First-principles data

When rhombohedral MgGa2GeO6 [R3, No. 146] is calculated with r2SCAN meta-GGA, the formation energy from the elements is -2.19 eV/atom.
We ran r2SCAN meta-GGA on orthorhombic Mo2Al3 [Fdd2, No. 43] and found that its formation energy from the elements is -0.15 eV/atom.
We ran PET-OMAD-S+D3(BJ) (machine-learned potential) on hexagonal LuHBr2 [P63/mmc, No. 194] and found that its formation energy from the elements is -1.57 eV/atom.
When tetragonal TiPtO4 [I41md, No. 109] is calculated with DFT-LDA (remark: doubtful: it includes the strain energy of another functional's geometry), the formation energy from the elements is -2.15 eV/atom.
When tetragonal Sc5Te [P4/mmm, No. 123] is calculated with DFT (PBEsol), the formation energy from the elements is -0.37 eV/atom.
We ran DFT-LDA on orthorhombic Cu3Ni3Sn2 [Fmmm, No. 69] and found that its formation energy from the elements is -0.04 eV/atom.
We ran HSE06 hybrid DFT on cubic Ca2CuGa [Fm-3m, No. 225] and found that its formation energy from the elements is -0.21 eV/atom.
When MgPb5ZnTe7 [R3m] is calculated with DFT (PBEsol), the formation energy from the elements is -0.25 eV/atom.
When tetragonal KCuCl2 [I-42d, No. 122] is calculated with r2SCAN meta-GGA, the formation energy from the elements is -1.37 eV/atom.
We ran DFT-LDA on tetragonal Pt2CuGa [I4/mmm, No. 139] (remark: doubtful: it includes the strain energy of another functional's geometry) and found that its formation energy from the elements is -0.49 eV/atom.
When orthorhombic CaTaO3 [Imma, No. 74] is calculated with r2SCAN+rVV10, the formation energy from the elements is -3.12 eV/atom.
When monoclinic Ta3NbPd8 [C2/m, No. 12] is calculated with mBEEF, the formation energy from the elements is -0.50 eV/atom.
We ran r2SCAN+rVV10 on Sn3GeO4 [P1] and found that its formation energy from the elements is -1.38 eV/atom.
We ran SCAN on orthorhombic Ta2VB4 [Immm, No. 71] (remark: doubtful: it includes the strain energy of another functional's geometry) and found that its formation energy from the elements is -0.73 eV/atom.
When AgGaGeSeS3 [P1] is calculated with DFT-LDA (remark: doubtful: it includes the strain energy of another functional's geometry), the formation energy from the elements is -0.45 eV/atom.
When tetragonal VHfCN [P4/nmm, No. 129] is calculated with HSE06 hybrid DFT (remark: doubtful: it includes the strain energy of another functional's geometry), the formation energy from the elements is -1.13 eV/atom.